DFT results

r2SCAN run on AuIn2 (space group #225), Cr-on-Au substitution, on 1 of 8 sublattice sites finished: density of states within about 0.4 eV of the Fermi energy = 0.340 states/eV per atom, spin polarization P close to the Fermi level = -6.41 %, net spin magnetic moment per cell = 4.42 μ_B, highest spin moment of any atom = 3.893 μ_B
LDA run on cubic Laves phase PuIr2, Zr-on-Pu substitution, on 1 of 8 sublattice sites finished: density of states within about 0.4 eV of the Fermi energy = 2.038 states/eV per atom, spin polarization P close to the Fermi level = 66.22 %, net spin magnetic moment per cell = 33.38 μ_B, highest spin moment of any atom = 4.683 μ_B
BEEF-vdW run on In2SbTe (space group #123), neutral Te monovacancy, 32-atom host supercell finished: density of states within about 0.4 eV of the Fermi energy = 0.420 states/eV per atom
v2-sregTM run on Ba2Au (space group #227) finished: density of states within about 0.4 eV of the Fermi energy = 0.959 states/eV per atom